First-principles data

Q: What does HSE06 give for CdCoCsH6 [No. 149] (P = 3 GPa)?
A: The V/N is 12.8 Å³/atom.

Task: estimate the HSEsol result for MnS4Zr2 [No. 227] (ISPIN = 1).
Answer: calculated electronic band gap 0.00 eV

Q: What does r2SCAN give for CoF6Pt [No. 163]?
A: The net magnetization is 0.38 Bohr magnetons per atom.

Q: What does SevenNet-0 (machine-learned potential) give for Cu4Sc3 [No. 139]?
A: The arithmetic mean of the Voigt and Reuss shear moduli is 24.46 GPa, the polycrystalline Young's modulus (Hill) is 67.80 GPa, the elastic stiffness constant C11 is 126.7 GPa, the elastic stiffness constant C12 is 87.65 GPa, the elastic stiffness constant C13 is 88.28 GPa and the elastic stiffness constant C33 is 110.6 GPa.